When a shorted capacitor of wurtzite AlN (0001) between MoO2-ended SrMoO3(001) electrodes (8 cation planes thick, cubic perovskite SrMoO3 strained to fit the film, single domain, at the interface that the polarization points away from) is calculated with r²SCAN+rVV10 (remark: not checked against measurements; an electrode reconstructed; an interface reacted), the surface density of contacts between the film's Al and the electrode's Mo is 12.0 per nm², the minimum d(Al–Mo) across the interface (film Al, electrode Mo) is 2.62 Å, the avg. contact length, film Al to electrode Mo is 3.09 Å, the surface density of contacts between the film's N and the electrode's Sr is 2.7 per nm², the minimum d(N–Sr) across the interface (film N, electrode Sr) is 2.81 Å and the avg. contact length, film N to electrode Sr is 2.82 Å.